DFT results

GGA-PBEsol run on Cu3Rh2IrMg6 (C2/m) finished: lowest zone-center optical phonon frequency (negative if imaginary) = 47.83 1/cm
HSEsol run on Mo2LuSi2 (I4/mmm) finished: lowest zone-center optical phonon frequency (negative if imaginary) = -173.0 1/cm
PET-OMat-S (machine-learned potential) run on AlTiIrNb (F-43m) (remark: not the ground state; without LO-TO splitting) finished: top zone-centre optical mode = 298 1/cm
GGA-PBEsol run on Pb3CdTe4 (Pmm2) (remark: without LO-TO splitting) finished: top zone-centre optical mode = 121 1/cm
HISS+SOC run on Al2Ni3AgHf2 (P-4m2) finished: volume = 14.7 Å3/atom
r²SCAN+SOC run on CdSiBi2 (I-42d) finished: computed energy gap = 0.00 eV
DD-r²SCANH run on K5AgO2Te (P4/mmm) finished: computed energy gap = 3.75 eV
optB88-vdW run on PtPdCu8 (P4/m) (remark: doubtful: it includes the strain energy of another functional's geometry) finished: E_form = -0.08 eV per atom